DFT results

* Pd2K4TeSe3 [No. 8]: DFT-PBEsol conduction-band effective mass 0.57 m0
* Sn3SiO8 [No. 115]: MVS conduction-band effective mass 0.41 m0
* SnCaTeO6 [No. 149]: r²SCAN+D3(BJ)-ATM conduction-band effective mass 0.42 m0
* Cd2PbRbCsSe4 [No. 8]: DFT-HSE06 conduction-band effective mass 0.45 m0